r²SCAN+rVV10 run on silver phosphide AgP (No. 12), non-spin-polarized finished: volume = 18.3 Å³/atom
r²SCAN+U+rVV10 run on Zn2MnSnO6 (P1) finished: calculated least direct gap = 1.33 eV
DFT (r2SCAN) run on CaTi₅Ag intermetallic (No. 1) (remark: the magnetic order is undecided) finished: largest atomic moment = 0.64 μB, magnetisation = 0.00 T, size of the spin polarisation at Fermi level = 0.00 %, lead of parallel spins over the best other order = -3 meV per magnetic atom
DFT (r2SCAN) run on YCo₃Ag₃ intermetallic (No. 63) finished: formation energy = -0.08 eV/atom
r²SCAN+U run on Li2V3O5 (P42/m) finished: bulk modulus = 165 GPa
DFT (r2SCAN) run on ZnRu₁₂Fe₄V₆Ta₂Ge₇ (No. 216) finished: calculated band gap = 0.00 eV
DFT (r2SCAN) run on Mn3Fe13 (Amm2) finished: volume = 12.1 Å³/atom
DFT (r2SCAN) run on KVO3 (Pbcm), (120) surface finished: surface energy = 0.27 J/m2